Simulation summary

According to AM05, WMnFeGa [F-43m, #216] has a volume of 12 Å³/atom.